First-principles data

* O diffusion along the coincidence interface of Cu(001) with TiN(001), matched at 13:9 surface cells, rotated by 33.7°, TiN strained by 1.5% and 1.5%: r2SCAN meta-GGA (remark: this method missed its lab check; an idealized interface) energy difference between substitutional O and the most stable state of O there 0.00 eV, relative energy of interstitial O, referenced to the most stable O state there 0.07 eV
* diamond-cubic Ge in Fd-3m, P on Ge's site next to S on Ge's site, at the measured lattice, charge +1, C3v symmetry, local vibrational mode: the 2nd highest of 2, 2-fold degenerate: r2SCAN meta-GGA Δω$_{harm}$ (³²S → ³⁴S, defect S atom) -5.6 cm-1
* gas-phase abstraction MoH2(EtCp)2 + NH2 → MoH(EtCp)2 + NH3: transition-state theory with Eckart tunneling on r2SCAN-D4//ωB97X-D3(BJ) (remark: not checked against measurements; overstated, as the saddle lies below the reactants) log₁₀ of the second-order rate constant (cm³ molecule⁻¹ s⁻¹) in the infinite-pressure limit at 100 °C -11.3, log₁₀ of the second-order rate constant (cm³ molecule⁻¹ s⁻¹) in the infinite-pressure limit at 200 °C -11.7, log₁₀ of the second-order rate constant (cm³ molecule⁻¹ s⁻¹) in the infinite-pressure limit at 300 °C -11.9, log₁₀ of the second-order rate constant (cm³ molecule⁻¹ s⁻¹) in the infinite-pressure limit at 400 °C -12.1
* dissociation of adsorbed NH$_3$ into adsorbed NH$_2$ and H on Ru(10$\bar{1}$5) with 1.8 preadsorbed Cp ligands per nm², surface cell area 1.69 nm²: r2SCAN+rVV10//rev-vdW-DF2 (remark: not checked against measurements) reaction energy E$_{rxn}$, non-interacting separate adsorbates -0.80 eV